{"formula": "spinel hafnium(IV) nitride", "xc": "PBE", "remark": "without LO-TO splitting", "top optical phonon [cm⁻¹]": 797}
{"formula": "Cr4KNi3O12", "sg": "Im-3", "xc": "PBE+U", "largest spin moment on one atom [μB]": 2.700}
{"formula": "F6Na2V", "sg": "P-3m1", "xc": "BLYP", "net moment [μB per atom]": 0.11}
{"formula": "H2LiRb", "sg": "P4/mmm", "xc": "PBE", "lowest optical phonon at the zone centre (negative if imaginary) [cm⁻¹]": -567.6, "mean electronic relative permittivity": 3.270, "long-wavelength refractive index (mean over directions)": 1.808, "birefringence (extraordinary less ordinary index)": -0.044}